At the DFT (r2SCAN) level, a Ga atom (bonded to 4 O; 3.33 Å from the defect) at interstitial H (charge -1; as H on metal; nearest metals Ga at 1.5 Å, Ga at 2.5 Å, Zn at 2.8 Å, Ga at 3.3 Å and Ga at 3.4 Å) in amorphous InGaZnO₄ with a low mass density of 5.53 g cm⁻³ (remark: not checked against measurements; a learned potential made the glass; usually not the lowest form at this charge; includes a lasting rearrangement of the glass; without the cell's charged background, about 0.2 eV higher per unit of positive charge; with the core hole its sign may differ) shows an initial-state Ga 1s core-level binding energy shift relative to the Ga average in the defect-free film of -0.05 eV and an initial-state contribution to the Ga 1s binding energy shift, referenced to the same atom with no defect present of -0.02 eV.